Simulation summary

Compound, Symmetry, System, Method, Remark, "Near-Fermi-level density of states (DOS, window half-width ≈ 0.2 eV) [states/eV per atom]"
TiV₂NiSi₂, No. 166, (0001)-plane biaxial strain: -3%, r²SCAN, "doubtful: the average over energy may be far from the value at the Fermi level itself, and can even change the other way", 0.798